DFT results

Formula & System & Method & Remark & Enthalpy at 298 K relative to the separated reactants [kJ/mol] \\
\hline
post-reaction complex for the gas-phase ligand metathesis TaH$_2$Cl$_3$ + AlH$_3$ → TaH$_3$Cl$_2$ + AlH$_2$Cl & S = 0 & PBE0-D3(BJ)//ωB97X-D3(BJ) & not checked against measurements & -170.6 \\
the product complex of the gas-phase protolysis MnCp2 + CH3OH → Mn(CH3O)Cp + CpH & sextet & ωB97M-V//ωB97X-D3(BJ) & not checked against measurements; a ground state's spin is unsure & 9.0 \\
the reactant complex of the gas-phase protolysis NbF4I + HI → NbF3I2 + HF & singlet & PBE0-D3(BJ)//ωB97X-D3(BJ) & not checked against measurements & -16.6 \\
exit-channel complex of the gas-phase silylation Nb(N(CH$_3$)$_2$)5 + Si$_2$H$_6$ ⟶ Nb(N(CH$_3$)$_2$)4(SiH$_3$) + SiH$_3$N(CH$_3$)$_2$ & S = 0 & PW6B95-D3(BJ)//ωB97X-D3(BJ) & not checked against measurements & -14.0 \\
product complex of the gas-phase protolysis Ru(Me-amd)2(CO)2 + HI → Ru(Me-amd)I(CO)2 + HMe-amd & singlet; HMe-amd: N,N'-dimethylacetamidine, Me-amd: N,N'-dimethylacetamidinate & r2SCAN-D4//ωB97X-D3(BJ) & not checked against measurements & -145.5 \\
reactant complex of the gas-phase protolysis Ru(Me-amd)2(CO)2 + H2O2 → Ru(Me-amd)(OOH)(CO)2 + HMe-amd & singlet; HMe-amd: N,N'-dimethylacetamidine, Me-amd: N,N'-dimethylacetamidinate & ωB97M-V//ωB97X-D3(BJ) & not checked against measurements & -34.9 \\
product complex of the gas-phase protolysis Ru(C2H5)Cp(CO)2 + CH3CH2OH → Ru(CH3CH2O)(C2H5)(CO)2 + CpH & S = 0 & r2SCAN-D4//ωB97X-D3(BJ) & not checked against measurements & 81.3 \\
precursor complex in the gas-phase ligand metathesis of WH$_2$(O)F$_2$ with AlH$_3$ giving WH$_3$(O)F and AlH$_2$F & S = 0 & ωB97M-V//ωB97X-D3(BJ) & not checked against measurements & -151.2 \\
the product complex of the gas-phase abstraction Zn(C2H5)2 + O → Zn(CH3CH)(C2H5) + OH & triplet & ωB97M-V//ωB97X-D3(BJ) & not checked against measurements & -197.1 \\
precursor complex in the gas-phase ligand metathesis of GaH(C$_2$H$_5$)$_2$ with AlH$_3$ giving GaH$_2$(C$_2$H$_5$) and AlH$_2$(C$_2$H$_5$) & S = 0 & PW6B95-D3(BJ)//ωB97X-D3(BJ) & not checked against measurements & -134.7 \\
product complex of the gas-phase abstraction Ti(N(CH3)2)2Cl2 + SiH3 → Ti(N(CH3)2)2Cl + SiH3Cl & total electron spin 1/2 & PBE0-D3(BJ)//ωB97X-D3(BJ) & not checked against measurements & -48.8 \\
product complex of the gas-phase silylation Sc(acac)3 + SiH4 → Sc(SiH3)(acac)2 + Hacac & singlet; Hacac: acetylacetone (enol), acac: acetylacetonate & r2SCAN-D4//ωB97X-D3(BJ) & not checked against measurements & 174.6 \\
post-reaction complex for the gas-phase ligand metathesis PtH(CH$_3$)(CO)$_2$ + BH$_3$ → PtH$_2$(CO)$_2$ + BH$_2$CH$_3$ & S = 0 & r2SCAN-D4//ωB97X-D3(BJ) & not checked against measurements & -118.2 \\
reactant complex of the gas-phase ligand exchange MoH2(EtCp)2 + Al(CH3)3 → MoH(EtCp)2(CH3) + AlH(CH3)2 & S = 0 & r2SCAN-D4//ωB97X-D3(BJ) & not checked against measurements & -66.7 \\
intermediate on the gas-phase reaction path from MoOF$_4$ + Si(OSiH$_3$)$_3$ to MoF$_4$ + Si(O)(OSiH$_3$)$_3$ & doublet, with both the old and the new bonds; second reactant: a molecular model of an E′ centre, which is a threefold Si with an unpaired electron; surface modeled: silica & PBE0-D3(BJ)//ωB97X-D3(BJ) & not checked against measurements & -280.3 \\
product complex of the gas-phase abstraction Ni(tmeda)Cl2 + O → Ni(CH3N(CH2)CH2CH2N(CH3)CH3)Cl2 + OH & triplet; tmeda: tetramethylethylenediamine & PW6B95-D3(BJ)//ωB97X-D3(BJ) & not checked against measurements; spin-contaminated & -156.9 \\
reactant complex of the gas-phase protolysis Si(CH3)3(N(CH3)2) + CH3C(O)OH → Si(CH3)2(N(CH3)2)(OC(CH3)(O)) + CH4 & S = 0 & PW6B95-D3(BJ)//ωB97X-D3(BJ) & not checked against measurements & -40.4 \\
reactant complex of the gas-phase protolysis Rh(EtCp)(cod) + HCOOH → Rh(HCOO)(cod) + EtCpH & singlet; EtCpH: 1-ethylcyclopentadiene, cod: 1,5-cyclooctadiene & PW6B95-D3(BJ)//ωB97X-D3(BJ) & not checked against measurements & -33.9 \\
post-reaction complex for the gas-phase ligand metathesis BH$_2$CH$_3$ + SiH$_4$ → BH$_3$ + SiH$_3$CH$_3$ & S = 0 & ωB97M-V//ωB97X-D3(BJ) & not checked against measurements & -33.6 \\
intermediate of the gas-phase protolysis Pt(CH3)3Cp + HI → Pt(CH3)2CpI + CH4 & singlet PES, new H–C bond alongside the initial Pt–C bond, without any other reacting bonds & r2SCAN-D4//ωB97X-D3(BJ) & not checked against measurements & 81.8 \\
pre-reactive complex of the abstraction Ga(C$_2$H$_5$)$_3$ + NH$_2$ → Ga(CH$_3$CH)(C$_2$H$_5$)$_2$ + NH$_3$ in the gas phase & total electron spin 1/2 & r2SCAN-D4//ωB97X-D3(BJ) & not checked against measurements & -130.0 \\
the reactant complex of the gas-phase ligand exchange HfHCl3 + AlH3 → HfH2Cl2 + AlH2Cl & singlet & ωB97M-V//ωB97X-D3(BJ) & not checked against measurements & -146.9 \\
reactant complex of the gas-phase ligand exchange Ni(acac)2 + SiH3N(CH3)2 → Ni(N(CH3)2)(acac) + SiH3OC(CH3)(CHC(CH3)(O)) & triplet; acac: acetylacetonate & PW6B95-D3(BJ)//ωB97X-D3(BJ) & not checked against measurements; a ground state's spin is unsure & -71.1 \\
product complex of the gas-phase abstraction Sc(Me-amd)3 + OH → Sc(CH3NC(CH3)NCH2)(Me-amd)2 + H2O & doublet; Me-amd: N,N'-dimethylacetamidinate & PW6B95-D3(BJ)//ωB97X-D3(BJ) & not checked against measurements & -177.5 \\
product complex of the gas-phase ligand exchange Co(Me-amd)2 + AlH3 → CoH(Me-amd) + AlH2(Me-amd) & quartet; Me-amd: N,N'-dimethylacetamidinate & ωB97M-V//ωB97X-D3(BJ) & not checked against measurements & -250.8 \\